Computed values

[PBEsol] SiO2 [Pnma]: mean electron effective mass = 0.48 electron masses [observed: SiO2 (amorphous): electron mass 0.5 m_e (film, tunnelling effective mass, thermally grown thin oxide, Fowler-Nordheim tunnelling)]
[r²SCAN] O9Si4Sn [C2] (remark: doubtful): mean electron effective mass = 1.44 electron masses
[MS-PBEl] krypton [Fm-3m]: mean electron effective mass = 0.55 electron masses [observed: Kr (solid, Fm-3m): electron mass 0.5 m_e (from Wannier series of methyl iodide impurity, impurity absorption spectra)]
[HSE06+D3] C11H24Cl6In2Te2 [P-1]: mean electron effective mass = 1.57 electron masses
[LDA] C4F6 [R-3m], at 6 GPa: mean electron effective mass = 3.10 electron masses
[r2SCAN+D3(BJ)-ATM] C6H2B2Br2Se4 [P-1], keeping the C6H2B2Cl2Se4 lattice: mean electron effective mass = 1.43 electron masses
[PBEsol] BiCa2GaS5 [Cmc21], at 6 GPa: mean electron effective mass = 0.29 electron masses
[PBEsol] K2SnF6 [Fm-3m], on the lattice of Tl2SnF6: mean electron effective mass = 0.70 electron masses
[r²SCAN] CsKNa2Te2 [I-4m2]: mean electron effective mass = 0.25 electron masses
[OFR2] Li2BaCrO4 [I-42m]: mean electron effective mass = 1.60 electron masses
[rVV10] BrFeN3O3 [P63mc], at 1 GPa (remark: doubtful): mean electron effective mass = 4.87 electron masses
[revTPSS] chlorosilane [Cmc21]: mean electron effective mass = 0.79 electron masses
[PBEsol] Li2Se3Si [Cmc21]: mean electron effective mass = 0.53 electron masses
[HSE06] Zn2PN3 [Cmc21], +2.4% uniaxial strain along [100]: mean electron effective mass = 0.34 electron masses
[TASK] Al3As5Ga4P2 [Imm2]: mean electron effective mass = 0.26 electron masses
[r²SCAN] CdSe4TeZn4 [R3m] (remark: doubtful: the gap is so narrow that the bands may be inverted): mean electron effective mass = 0.09 electron masses
[AM05] Ga2MgTe4 [Ama2] (remark: doubtful: the gap is so narrow that the bands may be inverted): mean electron effective mass = 0.11 electron masses
[r²SCAN] Ca2BiScS5 [Cmc21], at 6 GPa: mean electron effective mass = 1.12 electron masses
[r²SCAN] CdCs2Se3SnTe [Cm] (remark: doubtful): mean electron effective mass = 0.58 electron masses
[r2SCAN+D3(BJ)] C12H12S4 [P21/c] (remark: doubtful: two programs disagree under rVV10): mean electron effective mass = 2.91 electron masses
[r²SCAN] Ba2BiH [P4/nmm]: mean electron effective mass = 0.38 electron masses
[LDA] RbBrI6 [R-3m]: mean electron effective mass = 0.21 electron masses
[r2SCAN+rVV10] C22H24S2 [P-1] (remark: doubtful: the result may owe much to the strain of another method's geometry): mean electron effective mass = 4.26 electron masses
[SCAN+rVV10] Cu3S3TaTe [R3m], +1% axial strain in the [1-100] direction (remark: doubtful): mean electron effective mass = 1.12 electron masses
[LDA] CaCl6Li2Pb [R3]: mean electron effective mass = 1.06 electron masses
[r2SCAN+D3(BJ)] ordered SnS1.5Se0.5 [P3m1]: mean electron effective mass = 0.37 electron masses
[N12] 8H-zinc sulphide: mean electron effective mass = 0.20 electron masses [observed: ZnS (hexagonal (C6v)): electron mass 0.28 m_e (single crystal)]
[TM] barium chromate [I41/a], -1.5% [100] uniaxial strain, lateral dimensions fixed: mean electron effective mass = 3.59 electron masses
[PBEsol] Ag2CdSe4Si [Pmn21]: mean electron effective mass = 0.08 electron masses
[r²SCAN] PbSiOSe2 [P212121]: mean electron effective mass = 0.54 electron masses
[HSE06] ordered W0.5Mo0.5O3 [R3m], -1.5% biaxial strain parallel to (0001), zero out-of-plane strain: mean electron effective mass = 0.74 electron masses
[LDA] Ba2O5Sc2 [C2/m], keeping the Sr2Sc2O5 lattice: mean electron effective mass = 0.73 electron masses